1. KTl(HF2)2 (space group I422, #97): DFT (r2SCAN) computed least direct gap 5.68 eV, computed band gap with spin-orbit coupling 4.70 eV
2. Cs3BO3 (space group Pbam): hybrid DFT (HSE06) computed least direct gap 4.03 eV, computed band gap with spin-orbit coupling 4.03 eV
3. MnNpO4(OH)2 (space group P-1): hybrid DFT (HSE06) computed least direct gap 2.22 eV
4. tantalum technetium sulfide TaTcS4 (space group Pm, #6): hybrid DFT (HSE06) computed least direct gap 1.81 eV, computed band gap with spin-orbit coupling 0.93 eV, computed least direct gap with spin-orbit coupling 1.64 eV